{"compound": "the reaction CH3OH* + F* → CH3O* + HF* on Ru(0001)", "method": "RPBE//rev-vdW-DF2", "remark": "a lower minimum lies just before the saddle", "E_TS − E_IS, with the reactants adsorbed separately as the initial state [eV]": 0.23}
{"compound": "reaction CHC(O)O* + O* → CC(O)O* + OH* on the Mo(321) surface", "method": "r²SCAN+rVV10//rev-vdW-DF2", "remark": "the same calculation in rev-vdW-DF2 missed its lab check", "E_TS − E_IS, with the reactants adsorbed separately as the initial state [eV]": 1.20}
{"compound": "reaction CHCHO* + O* → CHCO* + OH* on the Rh(211) surface", "method": "r²SCAN+rVV10//rev-vdW-DF2", "remark": "the same calculation in rev-vdW-DF2 missed its lab check; the slab's lower magnetic state isn't used", "E_TS − E_IS, with the reactants adsorbed separately as the initial state [eV]": 1.44}